Computed values

pair of neutral Sn and La atoms in vacuum, lowest-energy state found, zero impact parameter, as a function of c.m. collision energy by scalar-relativistic MP2 (remark: not checked against measurements; less sure, as one determinant describes the pair poorly) → minimum approach distance at an energy of 1 eV 2.194 Å, minimum approach distance at an energy of 3 eV 2.086 Å, minimum approach distance at an energy of 10 eV 1.875 Å, minimum approach distance at an energy of 30 eV 1.615 Å
pair of neutral Na and In atoms in vacuum, lowest-energy state found, zero impact parameter, as a function of c.m. collision energy by scalar-relativistic Hartree-Fock (remark: not checked against measurements) → minimum approach distance at an energy of 1 eV 2.316 Å, minimum approach distance at an energy of 3 eV 1.994 Å, minimum approach distance at an energy of 10 eV 1.581 Å, minimum approach distance at an energy of 30 eV 1.276 Å, minimum approach distance at an energy of 100 eV 0.998 Å, minimum approach distance at an energy of 300 eV 0.744 Å
an isolated pair of neutral Al and Cu atoms, lowest electronic state found, head-on collision, by centre-of-mass energy by scalar-relativistic LDA (remark: not checked against measurements) → minimum approach distance at an energy of 1000 eV 0.4506 Å, minimum approach distance at an energy of 3000 eV 0.2991 Å
pair of neutral V and Ag atoms in vacuum, lowest-energy state found, zero impact parameter, as a function of c.m. collision energy by scalar-relativistic CCSD(T) (remark: not checked against measurements) → minimum approach distance at an energy of 10 eV 1.578 Å, minimum approach distance at an energy of 30 eV 1.328 Å, minimum approach distance at an energy of 100 eV 1.050 Å, minimum approach distance at an energy of 300 eV 0.817 Å, minimum approach distance at an energy of 1000 eV 0.601 Å, minimum approach distance at an energy of 3000 eV 0.4172 Å
pair of neutral Xe and Hf atoms in vacuum, lowest-energy state found, zero impact parameter, as a function of c.m. collision energy by scalar-relativistic ωB97M-V (remark: not checked against measurements) → minimum approach distance at an energy of 300 eV 1.007 Å, minimum approach distance at an energy of 1000 eV 0.747 Å, minimum approach distance at an energy of 3000 eV 0.551 Å
pair of neutral Os and Pt atoms in vacuum, lowest-energy state found, zero impact parameter, as a function of c.m. collision energy by scalar-relativistic LDA (remark: not checked against measurements) → minimum approach distance at an energy of 1000 eV 0.774 Å, minimum approach distance at an energy of 3000 eV 0.587 Å
pair of neutral Au and Bi atoms in vacuum, lowest-energy state found, zero impact parameter, as a function of c.m. collision energy by scalar-relativistic Hartree-Fock (remark: not checked against measurements; lacks spin-orbit coupling, which matters here) → minimum approach distance at an energy of 1 eV 2.224 Å, minimum approach distance at an energy of 3 eV 2.083 Å, minimum approach distance at an energy of 10 eV 1.856 Å, minimum approach distance at an energy of 30 eV 1.615 Å, minimum approach distance at an energy of 100 eV 1.337 Å
pair of neutral B and K atoms in vacuum, lowest-energy state found, zero impact parameter, as a function of c.m. collision energy by scalar-relativistic Hartree-Fock (remark: not checked against measurements) → minimum approach distance at an energy of 1000 eV 0.3001 Å, minimum approach distance at an energy of 3000 eV 0.172 Å
pair of neutral Cu and Bi atoms in vacuum, lowest-energy state found, zero impact parameter, as a function of c.m. collision energy by scalar-relativistic ωB97M-V (remark: not checked against measurements) → minimum approach distance at an energy of 300 eV 0.915 Å, minimum approach distance at an energy of 1000 eV 0.676 Å, minimum approach distance at an energy of 3000 eV 0.4973 Å
pair of neutral Na and Ni atoms in vacuum, lowest-energy state found, zero impact parameter, as a function of c.m. collision energy by scalar-relativistic PBE0 (remark: not checked against measurements) → minimum approach distance at an energy of 1000 eV 0.421 Å, minimum approach distance at an energy of 3000 eV 0.2775 Å
an isolated pair of neutral Sc and Ir atoms, lowest electronic state found, head-on collision, by centre-of-mass energy by scalar-relativistic PBE0 (remark: not checked against measurements; lacks spin-orbit coupling, which matters here) → minimum approach distance at an energy of 1 eV 1.571 Å, minimum approach distance at an energy of 3 eV 1.528 Å, minimum approach distance at an energy of 10 eV 1.425 Å, minimum approach distance at an energy of 30 eV 1.272 Å, minimum approach distance at an energy of 100 eV 1.056 Å
an isolated pair of neutral Sr and W atoms, lowest electronic state found, head-on collision, by centre-of-mass energy by scalar-relativistic CCSD(T) (remark: not checked against measurements; lacks spin-orbit coupling, which matters here) → minimum approach distance at an energy of 10 eV 1.714 Å, minimum approach distance at an energy of 30 eV 1.469 Å, minimum approach distance at an energy of 100 eV 1.185 Å